With PBE0, we obtain for monoclinic Hg₂GeF₆ (#12) a volume per atom of 18 Å3/atom.

With r²SCAN, we obtain for LiLaS2 (Pnma) a volume per atom of 22 Å3/atom.